DFT results

LAK on r2SCAN geometries run on amorphous InGaZnO4 with a low mass density of 5.53 g cm⁻³, O atom (bonded to 4 In at 2.08 to 2.34 Å), defect-free, melt-quenched sample 1 (remark: such values missed their lab check; a learned potential made the glass) finished: quadrupole coupling C_Q of ¹⁷O = 2.13 MHz